Task: estimate the rev-vdW-DF2 result for HI on I/Ru(0001) at an I precoverage of 5.9 atoms/nm² (1.02 nm² of surface per periodic cell) (remark: this method missed its lab check on clean surfaces; an adsorbed state may be short-lived).
Answer: change in adsorption energy relative to the clean surface (positive = weaker binding) 0.04 eV

Task: estimate the rev-vdW-DF2 result for atomic O adsorbed on Mo(110) precovered with 1.1 C6H6 per nm² (1.75 nm² cell) (remark: this method missed its lab check on clean surfaces; the clean surface's cell may differ in width).
Answer: change in adsorption energy relative to the clean surface (positive = weaker binding) -0.04 eV